Calculated properties

- diamond-cubic germanium in Fd-3m, In_Ge-Sb_Ge associate, most stable geometry for each charge state: r2SCAN meta-GGA lowest principal elastic dipole moment at charge 0 (positive sign: defect expands the lattice) 9.4 eV, intermediate principal elastic dipole component, charge 0 (sign convention: positive = expansive) 10.6 eV, maximum eigenvalue of the elastic dipole tensor Pij for q = 0 (positive = expansive) 10.6 eV
- Ir(acac)3 on the O-covered Ir(211) surface (O coverage 5.5 nm⁻²), 1.82 nm² cell, acac: acetylacetonate: RPBE//rev-vdW-DF2 (remark: the same calculation in rev-vdW-DF2 missed its lab check on clean surfaces; the layer rearranges into a higher form than its reference, and a lower one may exist; the search may have missed a lower arrangement of the layer) adsorption energy ΔE_ads (exothermic negative) 1.40 eV, weakening of adsorption relative to the clean surface (positive if weaker) 1.74 eV
- gas-phase protolysis Ru(Me-amd)2(CO)2 + CH3OH → Ru(Me-amd)(CH3O)(CO)2 + HMe-amd, HMe-amd: N,N'-dimethylacetamidine, Me-amd: N,N'-dimethylacetamidinate: PW6B95-D3(BJ)//ωB97X-D3(BJ) (ωB97X-V for some structures) (remark: the same calculation in ωB97M-V missed its lab check on transition metals' reaction enthalpies) molar reaction enthalpy ΔrH at T = 298 K 109.3 kJ mol⁻¹
- cubic yttria, F_O-Hf_Y associate, charge -2, spin 1, on the Y site with 6 O at a mean 2.28 Å, about C1 symmetry, nucleus: Y with 5 O at 2.26 to 2.34 Å and 1 F at 2.32 Å, 3.69 Å from the atom with the most spin: HSE06 hybrid DFT (remark: hardly checked against measurements for such a metal; the orbital term is left out, and may be large; the isotropic part lacks core polarization) smallest-magnitude principal value of the ⁸⁹Y hyperfine tensor -9.75 MHz, intermediate-magnitude principal component of A(⁸⁹Y) -10.2 MHz, largest-magnitude principal value of the ⁸⁹Y hyperfine tensor -12.4 MHz
- bare Mo(110), C atom (bonded to O and 2 C, and to Mo of the surface; C-O 1.42 Å, C-C 1.47 to 1.51 Å, C-surface Mo 2.36 Å; one of 2 alike) of intact adsorbed Ru(acac)3, coverage 0.65 per nm²: PBEsol ΔSCF on r²SCAN+rVV10 geometries (remark: not checked against measurements; partly dissociated, with a bond stretched by over 18%; at best metastable, as a reacted form is lower) XPS chemical shift of C 1s vs. C bonded to 4 H in CH4(g) (adsorbate-free surface work function added) -0.48 eV
- Al(C2H5)2Cp adsorbed on Al-terminated D023-ZrAl3(110): rev-vdW-DF2 (remark: some starts fell apart, so it may be short-lived) ZPE change on adsorption -0.02 eV, total net Bader charge summed over the adsorbate atoms -0.91 e, work-function difference between the surface with and without the adsorbate, one adsorbate per 2.45 nm² -0.36 eV, highest adsorbate normal-mode frequency (harmonic approximation) 3150 cm^-1
- molybdenum mononitride (MoN) in Pnma, Mg_i: PBEsol on r²SCAN geometries (remark: not checked against measurements; the perfect host can distort, which makes this less sure) dissolution energy of Mg, referenced to bulk Mg 7.28 eV
- elementary reaction Al(CH3)3* → Al(CH3)2* + CH3* on the Al-terminated (001) surface of θ-phase CuAl2 with iodine preadsorbed at 6.8 atoms/nm², lateral cell area: 1.46 nm²: harmonic transition-state theory on r²SCAN+rVV10//rev-vdW-DF2 (remark: the same calculation in rev-vdW-DF2 missed its lab check on clean surfaces' barriers; the surface itself rearranges; the layer rearranges into a higher form than its reference, and a lower one may exist; only an estimate, as no saddle converged) log10(k1/s⁻¹), forward step, T = 200 °C 0.9, log10(k1/s⁻¹), forward step, T = 300 °C 2.5, log10(k1/s⁻¹), forward step, T = 400 °C 3.7, log10 of the site-normalized backward rate constant in s⁻¹ at unit coverages, 300 °C 2.8
- glassy La2Hf2O7, reaction La-O + HCl → La-Cl + H-O of one molecule with one La-O bond, one representative site: d(La–O) = 2.55 Å, attacked La neighbors 8 O, leaving O neighbors 1 Hf + 3 La, ∠La–O–X = 101°, 111°, 115° from this bond: r²SCAN+rVV10 (remark: this method missed its lab check on reaction energies; a learned potential made the glass; other bonds change too; the search is unsure in glasses with a metal; the molecule falls apart with no barrier; the attacked bond doesn't fully break; includes a lasting rearrangement of the glass) ΔG of reaction at 25 °C, 1 bar per gas 0.26 eV, ΔG of reaction at 400 °C, 1 bar per gas 0.83 eV, ΔG of reaction at 900 °C, 1 bar per gas 1.57 eV
- Si-N cleavage reaction in silicon nitride wet etching by aqueous OH⁻ (model cluster Si(NH2)3-NH2), 2 extra explicit H2O, [etchant] = 1 M, associative pathway: DLPNO-CCSD(T)/CBS//B3LYP-D4 plus ωB97M-V/SMD solvation (remark: this method missed its lab check; the change with temperature is unreliable; ωB97M-V's Si-N barriers are far below those from measured etch rates) log₁₀(k_TST/s⁻¹) per bond (80 °C, [etchant] = 1 M) 0.5
- hexagonal gallium nitride, Mg_Ga-Mg_Ga associate, charge -1, spin 1/2, about Cs symmetry, nucleus: N with 3 Ga at 1.91 to 1.92 Å and 1 Mg at 2.06 Å, 3.2 Å from the atom with the most spin: r²SCAN on HSE06 geometries (remark: in a test radical the isotropic part was over 25% off the all-electron value) isotropic ¹⁴N hfcc 6.65 MHz, nitrogen-14 anisotropic hyperfine parameter (A∥ − a)/2 4.28 MHz
- beta-Ga2O3 in C2/m, Cr on Ga's site, octahedral Ga site, charge +1, 2 unpaired electrons, no free-carrier scattering, 1e20 defects/cm³, 300 K, relaxation-time approximation: HSE06 (partly with r²SCAN force constants) + T-matrix and Boltzmann transport (remark: the same calculation in r2SCAN missed its lab check on dopants that give free carriers; the defect's scattering is probably a little low; leaves out scattering by the defect's spin or reorientation; the change in the bonds probably reaches beyond the atoms calculated) phonon frequency at 50% cumulative lattice thermal conductivity 2.2 THz, phonon MFP Λ at κ_cum/κL = 50% 66 nm
- oxygen vacancy (V_O) in the vicinity of the HfSiO4/Si(001) interface, amorphous HfSiO4 side, 2.7 Å from Si/HfSiO4 interface 1 at the upper Si(001) face, site with 2 Hf and 1 Si as bonded neighbors: HSE06 hybrid DFT (remark: one site in one model; includes a wider rearrangement of the stack; not converged with the cell's size; a lower structure may be missing; this method missed its lab check; includes rebonding) configuration-coordinate difference ΔQ between the +2 and 0 charge states 23.3 amu^½ Å
- AlSb in F-43m, Mn on Al's site, charge -1, 5 unpaired electrons: DFT (PBEsol) (remark: its small supercell probably lowers the symmetry) Mn-Sb bond length (4 nearest Sb atoms) 2.65 Å, Mn–Sb stretching force constant for the 4 nearest Sb neighbors 4.9 eV/Å²
- monoclinic zirconium dioxide in P2_1/c, La_Zr-V_O associate, charge +2, spin 1/2, on the O site with 3 Zr at a mean 2.09 Å, about C1 symmetry, nucleus: Zr with 6 O at 1.98 to 2.15 Å, 2.15 Å from the atom with the most spin: PBEsol on HSE06 geometries (remark: the isotropic part is numerically unsure by about 3 MHz; the isotropic part lacks core polarization) ⁹¹Zr isotropic hyperfine coupling constant 8.85 MHz
- bixbyite scandia, V_Sc, scandium site having 6 oxygen neighbours, mean distance 2.12 Å, excess of spin-up over spin-down worth 1 μB at charge -2 and 0 μB at charge -3: HSE06 hybrid DFT (remark: one charge is never the lowest (negative U); such values missed their lab check) lattice relaxation energy in charge state -2, starting from the relaxed structure of charge state -3 1.02 eV, mean number of phonons emitted (Huang–Rhys factor) on relaxing in charge state -2 from the charge -3 geometry 19, effective vibrational energy ħΩ of the charge -2 state along the -2/-3 configuration coordinate 46 meV, lattice relaxation energy in charge state -3, starting from the relaxed structure of charge state -2 1.35 eV, mean number of phonons emitted (Huang–Rhys factor) on relaxing in charge state -3 from the charge -2 geometry 24, effective vibrational energy ħΩ of the charge -3 state along the -2/-3 configuration coordinate 52 meV
- product complex for the gas-phase ligand-exchange reaction Pt(CH3)F5 + Al(CH3)3 → Pt(CH3)2F4 + Al(CH3)2F, spin triplet: PBE0-D3(BJ)//ωB97X-D3(BJ) (remark: not checked against measurements; a species has a lower, rearranged form; strong spin-orbit coupling is left out; a species is a high-lying triplet, not what would really form) enthalpy change from the free reactants at 298 K -602.5 kJ mol⁻¹
- ordered Hf0.5Zr0.5O2 in Pc, C_O-Ti_Hf associate, polar orthorhombic phase, Hf and Zr in alternate (001) planes, charge -1, spin 1/2, on the O site with 2 Hf and 1 Zr at a mean 2.11 Å, about C1 symmetry, nucleus: O with 2 Hf at 2.04 to 2.15 Å and 1 Zr at 2.15 Å, 2.72 Å from the atom with the most spin: r²SCAN on HSE06 geometries (remark: this charge is never the stable one; in a test radical the isotropic part was over 25% off the all-electron value) a_iso(¹⁷O) -20.0 MHz, ¹⁷O dipolar hyperfine coupling T (A∥ = a_iso + 2T) -6.79 MHz
- amorphous GaZnO_x (Ga/Zn = 1/1), Zn atom (neighbours O at 1.96, 1.97, 2.04 and 2.05 Å; nearest metal Zn at 2.65 Å; 3.93 Å from the defect) at an O vacancy (charge +2; the missing O was bonded to 2 Ga and 1 Zn; nearest metals Ga at 3.0 Å, Zn at 3.0 Å, Ga at 3.0 Å, Ga at 3.0 Å and Ga at 3.7 Å): LAK on r²SCAN geometries (remark: such values missed their lab check; a learned potential made the glass; includes a lasting rearrangement of the glass) C_Q(⁶⁷Zn) -17.2 MHz, EFG asymmetry parameter η 0.77
- Si(110) surface with all other sites capped by H, band of the antisymmetric deformation of CH3 bonded to Ga (mixed with the antisymmetric deformation of CH3 bonded to Si; 4 modes per cell) at the reacting site after the step Ga(CH3)3(g) → Ga(CH3)2* + CH3* (at two bonded surface atoms (bare Si and bare Si)), A_cell = 1.3 nm²: DFT (PBEsol) (remark: not checked against measurements; the product may have lower forms) surface-normal component of the infrared intensity per cell 2.2 km/mol
- encounter complex in the gas-phase protolytic reaction of W(CH3)4(NH2)2 with NH3 yielding W(CH3)3(NH2)3 and CH4, multiplicity: singlet: ωB97M-V//ωB97X-D3(BJ) (remark: not checked against measurements) enthalpy change from the free reactants at 298 K -41.4 kJ mol⁻¹
- zinc selenide (ZnSe) in F-43m, interstitial Cu at the perfect screw dislocation, 1/2⟨110⟩ Burgers vector, ⟨110⟩ line direction, most stable core configuration found, defect spacing 16.0 Å along the line: HSE06 on r²SCAN geometries (remark: the same calculation in r2SCAN missed its lab check in Si; the core shifts or is rebuilt, so it depends on the defects' spacing) segregation energy to the dislocation for charge state +1, sign chosen so that positive means attraction 0.90 eV
- A-lanthana, N_O-N_O associate, charge +1, spin 1/2, on the O site with 6 La at a mean 2.73 Å and the O site with 4 La at a mean 2.39 Å, about Cs symmetry, nucleus: La with 2 N at 2.34 to 2.70 Å and 5 O at 2.35 to 3.01 Å, 2.7 Å from the atom with the most spin, mean of 2 alike: HSE06 hybrid DFT (remark: this charge is never the stable one; the isotropic part lacks core polarization) ¹³⁹La Fermi contact hyperfine coupling -2.59 MHz, axial component T of the ¹³⁹La A-tensor (A∥ = a_iso + 2T) 4.71 MHz
- a single Hf adatom on bare NiSi(010), in the setting Pnma, whose b is the shortest axis: rev-vdW-DF2 (remark: the same calculation in r2SCAN+rVV10 missed its lab check on barriers; a lower route may have been missed; a lower site may have been missed; the adatom is metastable, as it's lower once it enters or rearranges the surface; it may sink or react before it hops; the thin slab distorts; the surface is metastable, as it has a lower form) adatom migration barrier for hopping in the most favorable direction 1.703 eV